When the H_i–Y_Zr center in baddeleyite (ZrO2) (charge +1, spin 1/2, about C1 symmetry, nucleus: Zr with 7 O at 2.08 to 2.19 Å, 2.08 Å from the atom with the most spin) is calculated with HSE06 (remark: a lower, rearranged state exists; the isotropic part is numerically unsure by about 3 MHz; the isotropic part lacks core polarization), the zirconium-91 principal hyperfine coupling (smallest in magnitude) is 11.0 MHz, the intermediate-magnitude principal value of the ⁹¹Zr hyperfine tensor is 12.8 MHz and the A(⁹¹Zr) principal value (largest in magnitude) is 14.0 MHz.